Computed values

* interstitial O near the interface of SiO2 on Si3N4, 0.5 Å into the amorphous Si3N4 from interface 1, bonded to 2 Si at charge +1, bonded to 2 Si at charge -2: r²SCAN (remark: one site in one model; the glass itself may hold the carrier; the defect moves or rebonds away from this site; its depth differs with its charge; the same calculation in HSE06 missed its lab check) transition level above valence band of amorphous Si3N4 (0/-1) 0.70 eV